First-principles data

- NiPuSi3 (space group I4mm): r²SCAN density ρ 8.20 g/cm3, energy above the convex hull of competing phases 0 meV/atom, E_coh 4.99 eV per atom
- AlGaS3 (space group R-3m): r²SCAN+D4 density ρ 3.21 g/cm3, energy above the convex hull of competing phases 27 meV/atom
- Sn3Ir2RhTh3 (space group P-6m2): r²SCAN density ρ 12.13 g/cm3, energy above the convex hull of competing phases 184 meV/atom, E_coh 6.02 eV per atom, total DOS at the Fermi energy 0.51 per eV per atom
- RuNbAs (space group P-62m): r²SCAN density ρ 9.69 g/cm3, energy above the convex hull of competing phases 112 meV/atom, E_coh 5.68 eV per atom, total DOS at the Fermi energy 0.72 per eV per atom
- Pt4CsGe4 (space group I4/m): GGA-PBE density ρ 10.47 g/cm3, energy above the convex hull of competing phases -31 meV/atom, E_coh 4.64 eV per atom, total DOS at the Fermi energy 0.17 per eV per atom
- Ba2Pt (space group R-3m): r²SCAN+rVV10 density ρ 5.86 g/cm3, E_coh 4.19 eV per atom, total DOS at the Fermi energy 0.44 per eV per atom
- PtRuZr2As2 (space group P21/m): GGA-PBEsol density ρ 10.56 g/cm3, total DOS at the Fermi energy 0.15 per eV per atom
- BaLa2Al2Ge2 (space group Imm2): r²SCAN density ρ 5.21 g/cm3, energy above the convex hull of competing phases 51 meV/atom, E_coh 4.24 eV per atom, total DOS at the Fermi energy 0.54 per eV per atom
- InNiTm (space group P-62m): r²SCAN density ρ 9.85 g/cm3, energy above the convex hull of competing phases 8 meV/atom, total DOS at the Fermi energy 0.85 per eV per atom
- YMg2 (space group P4/nmm): r²SCAN density ρ 2.91 g/cm3, energy above the convex hull of competing phases 63 meV/atom, E_coh 2.56 eV per atom, total DOS at the Fermi energy 0.49 per eV per atom
- OsV3Hf2 (space group R-3m): r²SCAN density ρ 12.00 g/cm3, energy above the convex hull of competing phases -68 meV/atom, E_coh 6.20 eV per atom, total DOS at the Fermi energy 0.76 per eV per atom
- CaBi2ThO6 (space group P-1): r²SCAN density ρ 7.85 g/cm3, energy above the convex hull of competing phases 80 meV/atom, E_coh 5.45 eV per atom
- AlRuSc2 (space group Fm-3m): r²SCAN+rVV10 density ρ 5.15 g/cm3, energy above the convex hull of competing phases 65 meV/atom, E_coh 5.27 eV per atom, total DOS at the Fermi energy 0.53 per eV per atom
- Ti5Zr2N8 (space group P-1): r²SCAN density ρ 5.51 g/cm3, E_coh 6.71 eV per atom, total DOS at the Fermi energy 0.28 per eV per atom
- Cu3Sb4S8 (space group Pm): GGA-PBE density ρ 4.39 g/cm3, energy above the convex hull of competing phases 47 meV/atom, E_coh 3.26 eV per atom, total DOS at the Fermi energy 0.43 per eV per atom
- Heusler CuAuZn2 (space group Fm-3m): GGA-PBE density ρ 11.04 g/cm3, energy above the convex hull of competing phases 9 meV/atom, E_coh 2.34 eV per atom, total DOS at the Fermi energy 0.25 per eV per atom
- ThOs (space group Pm-3m): GGA-PBE density ρ 15.44 g/cm3, energy above the convex hull of competing phases 181 meV/atom, E_coh 7.44 eV per atom, total DOS at the Fermi energy 0.81 per eV per atom
- Os2CeB2 (space group I4/mmm): r²SCAN density ρ 11.76 g/cm3, energy above the convex hull of competing phases 121 meV/atom, E_coh 6.93 eV per atom, total DOS at the Fermi energy 0.91 per eV per atom
- ZnIr3 (space group P-6m2): r²SCAN density ρ 18.99 g/cm3, E_coh 5.75 eV per atom, total DOS at the Fermi energy 0.923 per eV per atom
- MoO2Cl2 (space group P21): r²SCAN+D4 density ρ 3.00 g/cm3, energy above the convex hull of competing phases 46 meV/atom [expt.: MoO2Cl2 (phase not stated): density = 3.31 g/cm³ (290 K)]
- MgPoO3 (space group R-3): r²SCAN density ρ 7.26 g/cm3, energy above the convex hull of competing phases 101 meV/atom, E_coh 4.23 eV per atom
- Rh2LaSi2 (space group I4/mmm): r²SCAN density ρ 7.55 g/cm3, energy above the convex hull of competing phases -61 meV/atom, E_coh 5.96 eV per atom, total DOS at the Fermi energy 0.50 per eV per atom
- AuNa5O2Se (space group P4/mmm): r²SCAN+rVV10 density ρ 3.97 g/cm3, energy above the convex hull of competing phases -2 meV/atom, E_coh 3.21 eV per atom
- SnRbCl3 (space group R3c): r²SCAN+rVV10 density ρ 3.25 g/cm3, energy above the convex hull of competing phases 24 meV/atom, E_coh 3.31 eV per atom